Simulation summary

## rhombohedral sodium barium ruthenium oxide (NaBa3RuO6) (space group R-3c)
r²SCAN results
electron effective mass: 13.00 m_e